Simulation summary

[rev-vdW-DF2//r2SCAN+rVV10] α-quartz SiO2(10-10) with 7.6 vicinal silanols per nm², reaction O-H* + SiMe3(NMe2) → O-SiMe3* + HNMe2 (first ligand exchange), in-plane supercell area 1.31 nm² (remark: r2SCAN+rVV10 missed its lab check on barriers; a barrierless path may exist; a higher saddle may lie on the way; a lower path may exist; the saddle covers only a later part of the step): activation barrier from the start of the path = 1.01 eV, apparent activation energy (TS relative to the separated reactants) = 0.05 eV